Computed values

Task: estimate the r2SCAN+rVV10 result for GeMn2Te4 olivine.
Answer: main component Vzz of the EFG tensor at Ge -0.59 ×10²¹ V/m², Ge quadrupolar asymmetry parameter ηQ 0.02, absolute value of the nuclear quadrupole coupling constant of germanium 2.82 MHz and highest zero-field quadrupole resonance frequency of the Ge nuclei 0.469 MHz

Task: estimate the r²SCAN result for In5Pd2Ti4 (P2/m).
Answer: main component Vzz of the EFG tensor at Pd -4.87 ×10²¹ V/m², Pd quadrupolar asymmetry parameter ηQ 0.43, absolute value of the nuclear quadrupole coupling constant of palladium 77.7 MHz and highest zero-field quadrupole resonance frequency of the Pd nuclei 22.6 MHz

Task: estimate the r²SCAN result for InSc2Zn (P4/mmm).
Answer: main component Vzz of the EFG tensor at Sc 0.43 ×10²¹ V/m², Sc quadrupolar asymmetry parameter ηQ 0.00, absolute value of the nuclear quadrupole coupling constant of scandium 2.28 MHz, highest zero-field quadrupole resonance frequency of the Sc nuclei 0.489 MHz, main component Vzz of the EFG tensor at Zn 2.67 ×10²¹ V/m² and Zn quadrupolar asymmetry parameter ηQ 0.00

Q: What does r²SCAN give for Hf2Rh2Sn (P4/mbm)?
A: The main component Vzz of the EFG tensor at Sn is 8.75 ×10²¹ V/m² and the Sn quadrupolar asymmetry parameter ηQ is 0.00.

Q: What does r²SCAN give for Ag2Sr3 (R-3)?
A: The main component Vzz of the EFG tensor at Ag is -4.44 ×10²¹ V/m² and the Ag quadrupolar asymmetry parameter ηQ is 0.77.

Q: What does r²SCAN give for CGa6La12 (R-3)?
A: The main component Vzz of the EFG tensor at Ga is 5.39 ×10²¹ V/m², the Ga quadrupolar asymmetry parameter ηQ is 0.92, the absolute value of the nuclear quadrupole coupling constant of gallium is 22.3 MHz, the highest zero-field quadrupole resonance frequency of the Ga nuclei is 12.6 MHz, the main component Vzz of the EFG tensor at C is 0.06 ×10²¹ V/m² and the C quadrupolar asymmetry parameter ηQ is 0.00.

Q: What does r2SCAN+rVV10 give for Br2Cs2HfI4 (C2/m)?
A: The main component Vzz of the EFG tensor at Br is 14.4 ×10²¹ V/m², the Br quadrupolar asymmetry parameter ηQ is 0.33, the absolute value of the nuclear quadrupole coupling constant of bromine is 107 MHz and the highest zero-field quadrupole resonance frequency of the Br nuclei is 54.7 MHz.

Q: What does r2SCAN+rVV10 give for C13H9Cl2N5O2S (P-1)?
A: The main component Vzz of the EFG tensor at S is 4.15 ×10²¹ V/m², the S quadrupolar asymmetry parameter ηQ is 0.43, the absolute value of the nuclear quadrupole coupling constant of sulfur is 6.97 MHz and the highest zero-field quadrupole resonance frequency of the S nuclei is 3.59 MHz.

Task: estimate the r²SCAN result for Pm6S14Si2Zn (P3).
Answer: main component Vzz of the EFG tensor at Zn 0.21 ×10²¹ V/m², Zn quadrupolar asymmetry parameter ηQ 0.00, absolute value of the nuclear quadrupole coupling constant of zinc 0.621 MHz and highest zero-field quadrupole resonance frequency of the Zn nuclei 0.186 MHz

Q: What does r²SCAN give for PdCuAg14 (Amm2)?
A: The main component Vzz of the EFG tensor at Pd is 0.58 ×10²¹ V/m², the Pd quadrupolar asymmetry parameter ηQ is 0.39, the absolute value of the nuclear quadrupole coupling constant of palladium is 9.20 MHz, the highest zero-field quadrupole resonance frequency of the Pd nuclei is 2.68 MHz, the main component Vzz of the EFG tensor at Cu is -1.39 ×10²¹ V/m² and the Cu quadrupolar asymmetry parameter ηQ is 0.28.

Task: estimate the r2SCAN+rVV10 result for F6Zn (P-1).
Answer: main component Vzz of the EFG tensor at Zn 11.9 ×10²¹ V/m², Zn quadrupolar asymmetry parameter ηQ 0.28, absolute value of the nuclear quadrupole coupling constant of zinc 35.2 MHz and highest zero-field quadrupole resonance frequency of the Zn nuclei 10.4 MHz

Q: What does r²SCAN give for F7KPb2Rb2 (C2/m)?
A: The main component Vzz of the EFG tensor at Rb is -6.09 ×10²¹ V/m², the Rb quadrupolar asymmetry parameter ηQ is 1, the absolute value of the nuclear quadrupole coupling constant of rubidium is 19.7 MHz, the highest zero-field quadrupole resonance frequency of the Rb nuclei is 11.3 MHz, the main component Vzz of the EFG tensor at K is -2.90 ×10²¹ V/m² and the K quadrupolar asymmetry parameter ηQ is 0.26.